DFT results

1. CuPdLa [P$\bar{6}$m2]: r²SCAN states at the Fermi level per eV per atom of its element (La 5d) 1.00, states at the Fermi level per eV per atom of its element (La 4f) 0.082, states at the Fermi level per eV per atom of its element (Pd 4d) 0.15, states at the Fermi level per eV per atom of its element (Cu 3d) 0.081
2. Sn$_{3}$Ba$_{2}$Ge$_{2}$ [C2/m]: r²SCAN states at the Fermi level per eV per atom of its element (Ba 5d) 0.26, states at the Fermi level per eV per atom of its element (Sn 5s) 0.038, states at the Fermi level per eV per atom of its element (Sn 5p) 0.27, states at the Fermi level per eV per atom of its element (Ge 4s) 0.028, states at the Fermi level per eV per atom of its element (Ge 4p) 0.26
3. In$_{3}$PtSr$_{3}$ [C2/m]: r²SCAN states at the Fermi level per eV per atom of its element (Sr 4d) 0.46, states at the Fermi level per eV per atom of its element (Pt 5d) 0.22, states at the Fermi level per eV per atom of its element (In 5s) 0.040, states at the Fermi level per eV per atom of its element (In 5p) 0.68
4. Zn$_{6}$AuNi$_{5}$ [Cmmm]: r²SCAN states at the Fermi level per eV per atom of its element (Ni 3d) 0.31, states at the Fermi level per eV per atom of its element (Au 5d) 0.041, states at the Fermi level per eV per atom of its element (Zn 3d) 0.008
5. La3Pd4Al4 [Immm]: r²SCAN states at the Fermi level per eV per atom of its element (La 5d) 0.72, states at the Fermi level per eV per atom of its element (La 4f) 0.070, states at the Fermi level per eV per atom of its element (Pd 4d) 0.11, states at the Fermi level per eV per atom of its element (Al 3p) 0.35
6. Au$_{2}$Ca$_{5}$Ge [I4/mcm]: r²SCAN states at the Fermi level per eV per atom of its element (Ca 3d) 0.28, states at the Fermi level per eV per atom of its element (Au 5d) 0.029, states at the Fermi level per eV per atom of its element (Ge 4s) 0.011, states at the Fermi level per eV per atom of its element (Ge 4p) 0.43
7. SnPd$_{2}$Ba$_{2}$ [Fdd2]: r²SCAN states at the Fermi level per eV per atom of its element (Ba 5d) 0.096, states at the Fermi level per eV per atom of its element (Pd 4d) 0.020, states at the Fermi level per eV per atom of its element (Sn 5s) 0.003, states at the Fermi level per eV per atom of its element (Sn 5p) 0.054
8. SnNi$_{2}$Y [P6$_{3}$/mmc]: r²SCAN states at the Fermi level per eV per atom of its element (Y 4d) 0.58, states at the Fermi level per eV per atom of its element (Ni 3d) 0.39, states at the Fermi level per eV per atom of its element (Sn 5s) 0.018, states at the Fermi level per eV per atom of its element (Sn 5p) 0.47
9. IrCrZnO$_{6}$ [P4$_{2}$nm]: r²SCAN states at the Fermi level per eV per atom of its element (Zn 3d) 0.031, states at the Fermi level per eV per atom of its element (Cr 3d) 0.28, states at the Fermi level per eV per atom of its element (Ir 5d) 0.24, states at the Fermi level per eV per atom of its element (O 2p) 0.091
10. Ta$_{3}$Te$_{2}$ [I4/mmm]: r2SCAN+rVV10 states at the Fermi level per eV per atom of its element (Ta 5d) 0.57, states at the Fermi level per eV per atom of its element (Te 5s) 0.014, states at the Fermi level per eV per atom of its element (Te 5p) 0.17
11. ScMg2Au3 [P4/mmm]: r²SCAN states at the Fermi level per eV per atom of its element (Sc 3d) 0.83, states at the Fermi level per eV per atom of its element (Au 5d) 0.063
12. CdDy [Pm$\bar{3}$m]: r²SCAN states at the Fermi level per eV per atom of its element (Dy 5d) 1.48, states at the Fermi level per eV per atom of its element (Cd 4d) 0.027
13. Ga$_{3}$Ag$_{2}$Mg$_{3}$ [Cmcm]: r²SCAN states at the Fermi level per eV per atom of its element (Ag 4d) 0.054, states at the Fermi level per eV per atom of its element (Ga 4s) 0.067, states at the Fermi level per eV per atom of its element (Ga 4p) 0.56
14. Ga$_{2}$PdSc [Cmcm]: r²SCAN states at the Fermi level per eV per atom of its element (Sc 3d) 0.78, states at the Fermi level per eV per atom of its element (Pd 4d) 0.16, states at the Fermi level per eV per atom of its element (Ga 4s) 0.025, states at the Fermi level per eV per atom of its element (Ga 4p) 0.26
15. Ni$_{6}$TiGe [P4/mmm]: r²SCAN states at the Fermi level per eV per atom of its element (Ti 3d) 0.17, states at the Fermi level per eV per atom of its element (Ni 3d) 0.34, states at the Fermi level per eV per atom of its element (Ge 4s) 0.011, states at the Fermi level per eV per atom of its element (Ge 4p) 0.18
16. La2NiHfS5 [Cmc21]: r²SCAN states at the Fermi level per eV per atom of its element (La 5d) 0.022, states at the Fermi level per eV per atom of its element (La 4f) 0.013, states at the Fermi level per eV per atom of its element (Ni 3d) 0.27, states at the Fermi level per eV per atom of its element (Hf 5d) 0.080, states at the Fermi level per eV per atom of its element (S 3p) 0.026